Computed values

HSE06-D3(BJ)//r2SCAN+rVV10 gives the etch step (*Ge)2SiCl2 + Cl2(g) → (*Ge)SiCl3 + *GeCl (Cl2 breaking the Si-Ge back bond; once the site has reacted with 1 Cl2; Ge in place of three of the site's Si neighbours) on Si(100)-(2×1) surface with every surface dimer terminated by one Cl per atom (1.18 nm² cell) (remark: r2SCAN+rVV10 missed its lab check on barriers; a lower path may exist; includes the strain of a crowded layer) an E_a from the adsorbed state of 0.67 eV, a saddle-point energy relative to the separated reactants of 0.45 eV, an E_b,rev of 2.87 eV and a highest overall barrier between any state and a later state on the energy profile of 0.67 eV.
ωB97M-V//r2SCAN+rVV10 gives the reaction O-AlMe(OiPr)* → O-AlHMe* + Me2C=O (β-hydride elimination; following O-H* + AlMe2(OiPr) → O-AlMe(OiPr)* + CH4; the grafted Al is bonded to one O and one OH of the surface) on OH-terminated α-cristobalite SiO2(101), 4.9 single SiOH/nm² (1.63 nm² cell) (remark: not checked against measurements; a higher saddle may lie on the way) a forward activation energy of 2.51 eV, a barrier for the back reaction of the adsorbed products of 0.65 eV and an overall barrier height, largest energy difference between any state and a later, higher one, counting desorption of 2.71 eV.
rev-vdW-DF2 on r2SCAN+rVV10 geometries gives the reaction Si-N + H2S → Si-SH + H-N of one molecule with one Si-N bond in Si3N4 glass (mean over 3 typical bonds) (remark: barely checked against measurements; a learned potential made the glass; probably about 0.2 eV too low, to judge by coupled cluster on molecules; many such bonds gave no path; at some sites the attacked bond doesn't fully break; at some sites the search may have missed a lower form; at some sites a higher saddle may lie on the way; at some sites it includes the molecule's move from another atom, where it may react more easily) an E_act with respect to the molecule's most favorable state next to the bond of 0.95 eV.
rev-vdW-DF2//r2SCAN+rVV10 predicts that the reaction Ge (second layer) + Si (top layer) → Ge (top layer) + Si (second layer) (direct exchange between the top two layers; the two bonded atoms swap places directly, with no adatom or vacancy to help) on H-terminated Si(001)-(2×1) under −3.0% biaxial strain (2.22 nm² cell) (remark: not checked against measurements) has a forward activation energy of 3.00 eV and an energy barrier of the reverse step of 2.92 eV.
rev-vdW-DF2//r2SCAN+rVV10 predicts that the ligand transfer O* + SiF4 → O-SiF3* + F*, which hands F to a top Al atom (originally bonded to 3 O) on clean α-Al2O3(0001) (1.37 nm² cell) (remark: not checked against measurements; the saddle may be that of another motion) has an E_a from the adsorbed state of 0.36 eV, a saddle-point energy relative to the separated reactants of -1.65 eV and an E_b,rev of 1.37 eV.